Computed values

With scalar-relativistic MP2, we obtain for a single gas-phase pair of neutral Br and Y atoms (lowest electronic state found, relative to the separated-atom limit) (remark: not checked against measurements; less sure, as one determinant describes the pair poorly) a pair potential V(r) at r = 1.2 Å of 82.99 eV.
With scalar-relativistic PBE0, we obtain for an isolated pair of neutral Ca and Xe atoms (lowest electronic state found, relative to the separate atoms) (remark: not checked against measurements) a pair potential V(r) at r = 0.25 Å of 10993.4 eV, a pair potential V(r) at r = 0.3 Å of 7129.3 eV, a pair potential V(r) at r = 0.35 Å of 4815.8 eV, a pair potential V(r) at r = 0.4 Å of 3390.8 eV, a pair potential V(r) at r = 0.45 Å of 2474.2 eV and a pair potential V(r) at r = 0.5 Å of 1851.3 eV.
With r2SCAN on r2SCAN+rVV10 geometries, we obtain for a Hf atom (bonded to 3 N and 5 C) of intact adsorbed HfCp(NMe2)3 on clean Cu(111) surface (areal coverage of 0.67 per square nanometer) a ground-state Bader charge of Hf of 2.24 e, a net Bader charge of the core-ionized hafnium atom, core-hole charge included of 2.02 e and a core-hole-induced increase in the adsorbate's Bader electron count (overestimates CT) of 0.85.
With rev-vdW-DF2, we obtain for solid Fe(C6H5O)(C5H5) (C6H5O has SMILES [O-]C=C1C=CC=C1) (molecular lattice, space group P212121, primitive-cell Z = 4) (remark: this method missed its lab check on differences between like compounds; this functional's sublimation energies depend on the pseudopotentials) an energy of sublimation in the static-lattice approximation of 98.7 kJ/mol, an enthalpy of sublimation at 298 K of 92.5 kJ/mol, an E_coh (relative to isolated molecules at the in-crystal geometry) of 100.4 kJ/mol and a molecular relaxation energy (gas-phase minimum minus isolated molecule at its crystal geometry) of -1.7 kJ/mol.
Calculations on polar orthorhombic (Pca21) HfO2 with Ti on 6.25% of the cation sites ((111) film, -3% biaxial strain, Hf30Ti2O64 SQS cell, homogeneous polarization switching with polar and spacer layers interchanged) with r2SCAN+rVV10 yield an anion switching displacement relative to the cations (mean) of 0.616 Å and a path-averaged effective charge of an anion of -1.97 e.
With r2SCAN+rVV10, we obtain for Mo(CO)6 adsorbed on a full inhibitor layer of 2,2,6,6-tetramethyl-3,5-heptanedione (enol) (bound by Hthd + OH* → C11H19O2* + H2O; 1.4 per nm²), less one molecule per cell, on amorphous SiO2 with 4.1 OH per 100 Å² of surface (1.45 nm² of surface per supercell) (remark: not checked against measurements; one patch of a glass that a learned potential made; the slab has a lower form) an E_ads of the molecule (negative = bound) of -0.84 eV.
Calculations on the aqueous cleavage of the B-N bond of B(NH2)(OH)-NHB(NH2)2 (a cluster model of boron nitride) by F⁻ (with 3 extra explicit water molecules and 1 M etchant, via an associative route) with PBE0-D3(BJ)/SMD//B3LYP-D4 (remark: this method missed its lab check; the change with temperature is unreliable) yield a base-10 logarithm of the per-bond Eyring rate in s⁻¹ at 80 °C and an etchant concentration of 1 mol L⁻¹ of -2.6.
Calculations on substitutional In at the Co site 3.8 Å below the Si-terminated CoSi2(111) surface with r2SCAN+rVV10 on rescaled rev-vdW-DF2 geometries (remark: the same calculation in rev-vdW-DF2 missed its lab check on pure metals; the thin clean slab is slightly more stable with its upper planes slid; metastable, as a structure with a displaced host atom lies lower) yield an E_sub (In from InH3(g) − 3/2 H2(g), Co to FM bulk Co) of 1.93 eV.
With r2SCAN+rVV10, we obtain for the ligand transfer F* + AlH(CH3)2 → H* + AlF(CH3)2, which hands H to a top Hf atom (originally bonded to 5 F and 3 O) on fluorinated m-HfO2(-111) with 18.3 F/nm² (periodic surface cell, 1.31 nm² in area) (remark: other bonds change too; the starting site has a lower form; the surface is metastable, as it has a lower form) a d(H–Hf) of the new bond in the product of 2.30 Å.
Calculations on a surface Ru atom (bonded to 9 Ru, and to O of the adsorbate; 0.1 Å above the adsorbate-free surface's top heavy atom) beside intact adsorbed HCOOH on clean Ru(0001) surface (areal coverage of 0.99 per square nanometer) with r2SCAN+rVV10 (remark: at best metastable, as a reacted form is lower) yield a shortest Ru–Ru bond of 2.61 Å, a longest Ru–Ru bond of 2.73 Å and a bond length between surface Ru and adsorbate O of 2.16 Å.
Calculations on the gas-phase dissociation MeCp → C5H4 (SMILES [C]1C=CC=C1) + CH3 (parent molecule: methylcyclopentadienyl radical) with CCSD(T)//ωB97X-D3(BJ) (remark: not checked against measurements) yield a BDE(0 K) of 4.47 eV.
With r2SCAN+rVV10, we obtain for AlMe3 adsorbed on fluorinated bixbyite In2O3(111), with 3.4 bridging F per nm² (non-dissociative adsorption, θ = 0.56 nm⁻²) (remark: not checked against measurements; counts from the monomer, though the vapour can be largely dimers; at best metastable, as a reacted form is lower in r2SCAN+rVV10) an E_ads (negative for stable adsorption) of -2.07 eV.
With transition-state theory on optB88-vdW//r2SCAN+rVV10, we obtain for W(CO)6 adsorbed on a full inhibitor layer of aniline (bound by aniline + OH* → C6H6N* + H2O; 4.5 per nm²), less one molecule per cell, on amorphous Al2O3 with 7.2 OH per nm² (1.11 nm² cell, gas at 10 Pa) (remark: not checked against measurements; one patch of a glass that a learned potential made; the slab has a lower form; with estimated vibrations) a log10 of the equilibrium site occupancy (fraction of sites) by the intact molecule at 250 °C, neglecting reactions of -7.5.
With LAK on r2SCAN geometries, we obtain for a Ga atom (bonded to 4 O at 1.79 to 1.90 Å) in a-InGaZnO4 obtained at a quenching rate of 3 K ps⁻¹ (no defects, quench #3) (remark: such values missed their lab check; a learned potential made the glass) a C_Q(⁷¹Ga) of 13.4 MHz.
With r2SCAN-D4/SMD//B3LYP-D4, we obtain for the aqueous Si(OH)3-OSi(OH)3 + OH⁻ reaction (Si–O cleavage, SiO2 cluster model) (with 2 extra explicit water molecules and 1 M etchant, via an associative route) (remark: this method missed its lab check; the change with temperature is unreliable) a base-10 logarithm of the per-bond Eyring rate in s⁻¹ at 80 °C and an etchant concentration of 1 mol L⁻¹ of 5.9.
Calculations on interstitial-type H defect near the boundary of non-crystalline Al2O3 on non-crystalline InGa3Zn2O8 (within amorphous InGa3Zn2O8, 1.4 Å off interface 2, attached to 1 O in charge state q = +1, to 2 Ga in charge state q = -1) with TASK (remark: one site in one model; shallow levels aren't counted) yield a most stable charge state over the full E_F range of the a-InGa3Zn2O8 bandgap of 1 e.
Calculations on gaseous RuBr(CO)3 (name: bromotricarbonylruthenium) with PBE0-D3(BJ)//ωB97X-D3(BJ) (remark: not checked against measurements) yield a VIE of 8.92 eV, an adiabatic ionisation energy of 7.97 eV, a vertical first electron affinity of 2.47 eV, an adiabatic electron affinity (AEA) of 2.80 eV and a vertical detachment energy (VDE) of the anion of 3.56 eV.
With HSE06 on r2SCAN+rVV10 geometries, we obtain for an AbBcA BaCcB-stacked α-In2Se3 bilayer with the fourfold-coordinated sides facing outward (strain: -2% biaxial, stacking order: bottom → top, anions: uppercase) (remark: not checked against measurements; a layer's own planes slip at some shifts, so it may keep its form only by symmetry) a calculated energy gap of 1.42 eV.
Calculations on gaseous Cr(CO)4 with ωB97M(2)//PBE0-D3(BJ) yield an energy of the quintet relative to the singlet of 136.2 kJ/mol.
With DFT (r2SCAN), we obtain for an O atom (bonded to 3 Ga; 2.88 Å from the defect) at interstitial H (charge +1; as a hydroxyl; nearest metals Ga at 2.4 Å, Ga at 2.5 Å, In at 2.7 Å, Ga at 2.8 Å and Ga at 3.0 Å) in amorphous In-Ga oxide (In:Ga = 1:5) (remark: such values missed their lab check; a learned potential made the glass) a ¹⁷O NMR quadrupolar coupling parameter C_Q of 7.13 MHz and an EFG asymmetry parameter η of 0.24.
Calculations on the reaction Si-O + NH3 → Si-NH2 + H-O of one molecule with one Si-O bond in glassy phosphosilicate network of composition Si32P4O74 with 0.125 P atoms per Si (single typical site: bond length 1.6 Å, Si under attack with 4 O neighbors, departing O with 2 Si neighbors and a bond angle of 161°) with r2SCAN on r2SCAN+rVV10 geometries (remark: barely checked against measurements; the glass is a bond-switching model; probably about 0.2 eV too low, to judge by coupled cluster on molecules; the attacked bond doesn't fully break) yield an E(TS) − E(free molecule) − E(empty glass) of 2.21 eV and a barrier to reaction from the molecule's energetically most favourable state beside the bond of 2.42 eV.
With r2SCAN on PBEsol geometries, we obtain for N on an interstitial site at the 90° (edge) 1/2⟨110⟩ dislocation in rhodium metal (Fm-3m, No. 225) (b = 1/2⟨110⟩, line direction ⟨112⟩, slip plane (111), defect spacing of 9.3 Å along the line) (remark: this method missed its lab check in other metals) a binding energy to the dislocation (positive = attractive) of 1.26 eV.
With r2SCAN on r2SCAN+rVV10 geometries, we obtain for a surface W atom (bonded to 10 W, and to N of the adsorbate; 0.2 Å above the adsorbate-free surface's top heavy atom; one of 3 alike) beside intact adsorbed Hf(NMe2)4 on clean W(110) surface (areal coverage of 0.88 per square nanometer) (remark: at best metastable, as a reacted form is lower) a ground-state Bader charge of W of 0.17 e, a net Bader charge of the core-ionized tungsten atom, core-hole charge included of -0.44 e and a range (max − min) of W 4f7/2 shifts over like atoms in the initial-state approximation of 0.12 eV.
With LAK on r2SCAN geometries, we obtain for a Ga atom (bonded to 4 O; 3.98 Å from the defect) at an O vacancy (charge 0; the missing O was bonded to 1 Ga and 3 Zn; nearest metals Zn at 2.1 Å, Zn at 2.1 Å, Zn at 2.5 Å, Ga at 2.6 Å and Ga at 3.1 Å) in amorphous In-Ga-Zn-O (In:Ga:Zn = 1:3:6) (remark: such values missed their lab check; a learned potential made the glass) a C_Q(⁷¹Ga) of -14.8 MHz.
With r2SCAN-D4//ωB97X-D3(BJ), we obtain for gaseous Ta(NtBu) (name: (tert-butylimido)tantalum) (remark: not checked against measurements; a ground state's spin is unsure) an adiabatic ionisation energy of 6.64 eV.
With a collision-limit estimate on PBE0-D3(BJ) with Lindemann falloff, we obtain for the gas-phase reaction SiI3OH → SiI2OH + I (remark: not checked against measurements) a decadic logarithm of the maximum rate coefficient in s⁻¹ at 300 °C in 100 Pa of N2 of -8.9.
With r2SCAN+rVV10, we obtain for Hf(OiPr)4 adsorbed on bare Cu2O(111) (coverage 0.81 per nm², intact) a total Bader charge summed over the adsorbate atoms, net of nuclear charge of 0.03 e and a vacuum level shift upon adsorption of -0.73 eV.
Calculations on the step in which adsorbed TiF4 and adsorbed SiI3 react to give adsorbed TiF3 and adsorbed SiFI3 on Si-terminated C54-TiSi2(111) with rev-vdW-DF2 (remark: this method puts whole depositions too far uphill) yield an energy of reaction with all species adsorbed separately of 0.55 eV.
Calculations on the gas-phase reaction TeF2 → TeF + F with ωB97M(2)//PBE0-D3(BJ) (remark: spin-orbit coupling is treated only roughly) yield a BDE at 298 K of 358.3 kJ/mol.
With r2SCAN-D4//ωB97X-D3(BJ), we obtain for the gas-phase dissociative electron attachment e⁻ + CH2FCN → CH2F⁻ + CN (parent molecule: fluoroacetonitrile) (remark: not checked against measurements) an E_th (thermochemical, 0 K) of 4.77 eV.
With HSE06-D3(BJ)//r2SCAN+rVV10, we obtain for the etch step (*Ge)2(*SiH)GeH + HCl(g) → (*Ge)2(*SiH)GeCl + H2(g) (HCl replacing H) on Si0.5Ge0.5(100)-2×1 capped with one H per dimer atom (periodic surface cell, 1.22 nm² in area) (remark: not checked against measurements; one random arrangement of the alloy) an adsorption energy before reaction (negative if bound) of -0.25 eV, a ΔE_r from isolated reactants to desorbed products of -0.67 eV, an energy of the adsorbed products relative to the separated reactants, before desorption of -0.74 eV and a desorption energy of the gaseous reaction product of 0.07 eV.
With DFT (r2SCAN), we obtain for the O atom (of those within 4 Å) whose 1s level changes most at an O vacancy (charge 0) in amorphous In-Zn-O with In:Zn = 1:3 (remark: such values missed their lab check; a learned potential made the glass; most sites may ionize in a larger cell; some sites aren't minima in HSE06; some sites include a lasting rearrangement of the glass) a size of the quadrupole coupling C_Q of ¹⁷O (mean over the 3 sites where it's bonded to 4 Zn) of 2.31 MHz.